First-principles data

SrIr<sub>6</sub>In<sub>6</sub> [Immm, no. 71] was studied in r²SCAN, where its interband contribution to ε<sub>2</sub> at 0.5 eV equals 63, its interband contribution to ε<sub>2</sub> at 0.75 eV equals 50, its interband contribution to ε<sub>2</sub> at 1 eV equals 37, its interband contribution to ε<sub>2</sub> at 1.25 eV equals 25, its interband contribution to ε<sub>2</sub> at 1.5 eV equals 22 and its interband contribution to ε<sub>2</sub> at 2 eV equals 17.

BaPd<sub>2</sub>Al<sub>3</sub> [Cmcm, no. 63] was studied in r²SCAN, where its absorption cross section per unit volume of a small sphere in water from 400 to 700 nm equals 20 μm²/μm³ and its absorption cross section per unit volume of a small sphere in water from 700 to 1350 nm equals 6.5 μm²/μm³.